[HSE06] B4 ZnO, Mg–Cu defect pair (Mg_{Zn}–Cu_{Zn}), q = +1, S = 1, approximate C1 symmetry: N↑ − N↓ summed over all Cu atoms = 1.01 electrons, N↑ − N↓ summed over all Mg atoms = 0.00 electrons, N↑ − N↓ summed over all O atoms = 0.96 electrons, N↑ − N↓ summed over all Zn atoms = 0.04 electrons
[r2SCAN on HSE06 geometries] diamond-cubic Ge, substitutional Cu dopant (Cu_{Ge}), at the experimental lattice constants, -2 charge state, spin-1/2, near-Cs symmetry (remark: probably depends on the cell's size; sensitive to the k-mesh): N↑ − N↓ summed over all Cu atoms = 0.16 electrons, N↑ − N↓ summed over all Ge atoms = 0.84 electrons
[DD-PBE0 on HSE06 geometries] monoclinic HfO₂ (space group P2₁/c), Cu–S defect pair (Cuᵢ–S_{O}), q = 0, S = 1/2, 3-fold coordinated O site with a mean Hf–O distance of 2.08 Å, approximate C1 symmetry (remark: this charge is never the stable one): N↑ − N↓ summed over all Cu atoms = 0.27 electrons, N↑ − N↓ summed over all Hf atoms = 0.35 electrons, N↑ − N↓ summed over all O atoms = 0.36 electrons, N↑ − N↓ summed over all S atoms = 0.01 electrons